First-principles data

With r2SCAN meta-GGA, we obtain for the Lu2CoGa4Ge2 (114) surface (I4/mmm) (no spin) an E_vac − EF of 4.4 eV.

Calculations on the (110) surface of B2 FeCo (Pm-3m) with r2SCAN meta-GGA yield an E_vac − EF of 4.9 eV.

With r2SCAN meta-GGA, we obtain for the (100) surface of YMn2GeC (Cmcm) an E_vac − EF of 3.9 eV.

Calculations on the (101) surface of GdRuIn5 (P4/mmm) with r²SCAN+rVV10 yield an E_vac − EF of 3.5 eV.

Calculations on the (10-12) surface of Mg2TiIr3 (P-3m1) with r2SCAN meta-GGA yield an E_vac − EF of 4.6 eV.

With r²SCAN+rVV10, we obtain for the Zr3Pd4 (02-21) surface (R-3) an E_vac − EF of 3.8 eV.

Calculations on the (011) surface of V5Si4 (Pnma) with r2SCAN meta-GGA yield an E_vac − EF of 4.7 eV.

With r2SCAN meta-GGA, we obtain for the Sc2NbB6 (30-32) surface (P6/mmm) an E_vac − EF of 3.9 eV.